Simulation summary

Ba2SrO3 (Immm) by the Bethe-Salpeter equation (on r2SCAN's bands) → separation of the lowest singlet from the first that isn't dark 148 meV